crystal, functional, Si 2p binding energy shift of the left atom [eV], Si(2p) core-electron binding energy shift at the right atom [eV]
H–Si–O–Si(O)–PH2 surface dimer (ε = −1%), "Quantum ESPRESSO (PBE, equivalent core)", 1.26, 1.74
H3CO–Si–Si–NH2 surface dimer under −2% strain, r2SCAN ΔSCF with a full core hole, 0.82, 0.58
Si(O)(O)–Si dimer bearing HO on the left and NH2 on the right (−0.5% applied strain), "VASP (PBE, half hole)", 2.89, 0.88
H3C–Si–O–Si(O)–NH2 surface dimer, r2SCAN ΔSCF with a full core hole, 1.20, 1.95
HO–Si–CH2–Si–SH dimers, "Quantum ESPRESSO (PBE, equivalent core)", 0.81, 0.69